Simulation summary

HSE06 gives HfNi4As2 (space group P42/mnm, #136) (DFT-r2SCAN optimised crystal structure) an areal ballistic conductance for transport normal to the (001) plane of 0.702 ×10¹⁵ S/m², an areal ballistic conductance for transport normal to the (100) plane of 0.566 ×10¹⁵ S/m², an areal ballistic conductance for transport normal to the (110) plane of 0.578 ×10¹⁵ S/m², an areal ballistic conductance for transport normal to the (101) plane of 0.676 ×10¹⁵ S/m² and an areal ballistic conductance for transport normal to the (111) plane of 0.655 ×10¹⁵ S/m². HSE06 on r2SCAN geometries predicts that an O vacancy (charge +1; the missing O was bonded to 3 Ga; nearest metals Ga at 1.5 Å, Ga at 2.2 Å, Ga at 2.6 Å, Zn at 3.3 Å and Ga at 3.3 Å) in amorphous gallium zinc oxide with an atomic Ga:Zn ratio of 2:1 (remark: not checked against measurements; a learned potential made the glass; this form is never the stable one in HSE06) has a standard deviation of the full EPR spectrum due to In, Ga and H hyperfine splittings of 71.9 mT, an RMS field spread σB of the whole In, Ga and H EPR hyperfine pattern about its center of gravity (largest single-nucleus contribution excluded) of 35.0 mT and a fractional spin participation ratio in a supercell of approximately 170 atoms of 0.043. rev-vdW-DF2//r2SCAN+rVV10 predicts that the reaction O-H* + Ru(acac)2(CO)2 → O-Ru(acac)(CO)2* + Hacac (Ru(acac)2(CO)2 = bis(acetylacetonato)dicarbonylruthenium) at a full inhibitor layer of bis(dimethylamino)dimethylsilane (bound by SiMe2(NMe2)2 + H* → SiC4H12N* + C2H7N; 0.7 per nm²) on methylated amorphous SiO2 (a model of SiOCH), with 2.8 Si-CH3 and 1.4 OH per nm² (1.45 nm² cell) (remark: not checked against measurements; one patch of a glass that a learned potential made; the slab may have a lower form) has a ΔEr for forming the adsorbed products from the non-interacting reactants of 0.41 eV and a ΔEr for non-interacting reactants going to non-interacting products of 1.50 eV. RPBE//rev-vdW-DF2 gives Ni4N (space group Pm-3m, #221) (remark: not checked against measurements) an enthalpy of formation at 298 K from solid Ni and N2 gas at 1 bar (harmonic approximation) of 0.163 eV atom⁻¹. transition-state theory on CCSD(T)//PBE0-D3(BJ) gives the gas-phase reaction MoI3 + NH3 → MoI2(NH2) + HI (remark: not checked against measurements; the barrier from the reactants' complex may be much higher) a base-10 logarithm of the per-molecule reaction rate in s⁻¹ at 200 °C and p(co-reactant) = 100 Pa of -5.0, a base-10 logarithm of the per-molecule reaction rate in s⁻¹ at 300 °C and p(co-reactant) = 100 Pa of -3.6 and a base-10 logarithm of the per-molecule reaction rate in s⁻¹ at 400 °C and p(co-reactant) = 100 Pa of -2.5. PBEsol gives Al–Ga co-doped polar o-phase ZrO2 (Pca2_1) with Al on 3.12% and Ga on 3.12% of cation sites, compensated by vacancies on 1.56% of O sites (unstressed, one Zr30AlGaO63 special quasi-random structure, single-domain, long axis labelled 1, positive 3 along the polarization relative to the fluorite parent phase) (remark: not checked against measurements; functionals disagree widely) a piezoelectric strain coefficient d33 of -3.0 pm/V and a film piezoelectric modulus d33,f under substrate clamping, along c of -5.41 pm/V. B2GP-PLYP-D3(BJ)//ωB97X-D3(BJ) predicts that the gas-phase dissociative electron attachment e⁻ + GaH3(OMe2) → GaH3⁻ + Me2O (remark: not checked against measurements) has a thermochemical threshold Eth(0 K) of 0.46 eV. BEEF-vdW on rev-vdW-DF2 geometries predicts that an ordered monolayer of the amine C8H19N (R-NH2 → RNH2*, R = octyl) on clean alpha-Al2O3 (0001) (2.56 × 10¹⁴ molecules/cm², 1 per cell) (remark: not checked against measurements) has a reaction energy per molecule relative to the uncoated surface and gas-phase molecules (negative = favorable) of -2.09 eV. PBEsol at r2SCAN's lattice gives interstitial N next to a substitutional C atom in diamond cubic Si (charge -1, Cs symmetry, local vibrational mode: the 2nd highest of 5) an ω_harm (64-site cell, 1 k-point) of 722 cm⁻¹. ωB97M-V/SMD//B3LYP-D4 predicts that Si-O bond cleavage in Si(OH)3-OB(OH)2 (a borosilicate glass cluster model) by HF with H3O⁺ in aqueous solution (associative mechanism, 3 additional explicit waters, preformed etchant complex at 1 mol/L) (remark: this method missed its lab check) has a ΔG‡ component at 25 °C from the electronic energy in vacuum of -96.9 kJ mol⁻¹, a solvation contribution to the Gibbs free energy of activation (implicit solvent, 25 °C) of 89.8 kJ mol⁻¹, a ΔZPE‡ at 25 °C of 9.9 kJ mol⁻¹, a finite-temperature enthalpy correction to the Gibbs free energy barrier (without ZPVE) at 25 °C of -1.2 kJ mol⁻¹ and an entropy term (-TΔS) of the free energy barrier at 25 °C of 55.4 kJ mol⁻¹. r2SCAN gives an O atom (bonded to 1 In, 1 Ga and 1 Zn; to 1 In, 1 Ga and 2 Zn without the defect; 3.10 Å from the defect) at an O vacancy holding one H (charge -1; as H on metal; the missing O was bonded to 1 In and 2 Zn; nearest metals Zn at 1.2 Å, In at 1.9 Å, Zn at 2.1 Å, Ga at 3.1 Å and Zn at 3.7 Å) in low-density amorphous InGaZnO4 (5.53 g/cm³) (remark: such values missed their lab check; a learned potential made the glass; metals trap two of the electrons, and in HSE06 such forms are almost never as stable as charge +1; includes a lasting rearrangement of the glass) a nuclear quadrupole coupling constant C_Q of ¹⁷O of 4.00 MHz and a quadrupolar asymmetry of 0.78. PBEsol on r2SCAN+rVV10 geometries gives Zr-substituted anatase TiO2 (1 Zr on Ti sites per 8 formula units) ((001) film at -2% biaxial strain, space group P1, the ideal anatase cell's axes a ≤ b) (remark: not checked against measurements) a mean Born dynamical charge of oxygen in the a direction of -3.21 e, a mean Born charge of oxygen in the b direction of -3.21 e and a Born effective charge along c averaged over all O ions of -2.72 e.